Simulation summary

Y4RuSb (space group C2/c, monoclinic) by r2SCAN -> electrons per atom (filled shells, Sb 5p) 3.9, band centre from the Fermi level (filled shells, Sb 5p) -3.10 eV
AgFe(CO3)2 (space group R-3, rhombohedral) by r²SCAN+U -> bulk modulus 87 GPa
YPd9Al2 (space group P4/mmm, tetragonal) by r2SCAN (remark: metallic, and in good metals electrons carry most of the heat) -> bulk over shear modulus 3.21, longitudinal sound speed 4.82 km/s, transverse sound speed 2.26 km/s, mean sound speed 2.55 km/s, Debye temperature 305 K, minimum lattice thermal conductivity 0.84 W/(m K)
Cs3Ag2InF9 (space group P-3m1) by r2SCAN -> states at the Fermi level per eV per atom of its element (Ag 4d) 0.83, states at the Fermi level per eV per atom of its element (In 5s) 0.010, states at the Fermi level per eV per atom of its element (In 5p) 0.011, states at the Fermi level per eV per atom of its element (F 2p) 0.11
Au2In2Ga (space group P21/m) by r2SCAN -> interband ε2 (0.5 eV) 127, interband ε2 (0.75 eV) 58, interband ε2 (1 eV) 31, interband ε2 (1.25 eV) 24, interband ε2 (1.5 eV) 22, interband ε2 (2 eV) 19
Mn2Fe (space group Cmcm) by r2SCAN -> log moment slope with log volume 0.72, hydrostatic bulk modulus 89.1 GPa
Hf4Zr2In3N3 (space group C2/c) by r2SCAN -> electrons per atom (filled shells, In 5p) 2.2, band centre from the Fermi level (filled shells, In 5p) -3.06 eV, electrons per atom (filled shells, N 2p) 4.0, band centre from the Fermi level (filled shells, N 2p) -5.79 eV
Zr5Ru4Pt (space group P4/mmm, tetragonal) by r2SCAN -> nearest neighbours (Zr–Ru) 2.82 Å, nearest neighbours (Zr–Pt) 2.88 Å